Calculated properties

VNbP2 (P-3m1); PBEsol; Debye temperature derived from elastic moduli 599.6 K
potassium nitrite (C2); r²SCAN; Debye temperature derived from elastic moduli 215.5 K
TaNbPd3 (Cmcm); PBEsol; Debye temperature derived from elastic moduli 335.0 K
HgSn3S2Te2 (Cm); PET-OMat-S (machine-learned potential); Debye temperature derived from elastic moduli 125.5 K
HfTa3C4 (Cmmm); PBEsol; Debye temperature derived from elastic moduli 584.9 K
Li2SiSe3 (Cc); PBEsol; Debye temperature derived from elastic moduli 219.5 K
MgAsPN4 (Cc); PBEsol; Debye temperature derived from elastic moduli 565.2 K
Ca4MgS5 (Immm); PBEsol; Debye temperature derived from elastic moduli 472.8 K
MgBe3O4 (P63mc); PET-OMAD-S (machine-learned potential); Debye temperature derived from elastic moduli 907.4 K
MgGa2SnN4 (Pmm2); PBEsol; Debye temperature derived from elastic moduli 523.5 K
CdSnS2 (P63mc); rVV10; Debye temperature derived from elastic moduli 162.6 K
RePt3 (I4/mmm); PBEsol; Debye temperature derived from elastic moduli 363.5 K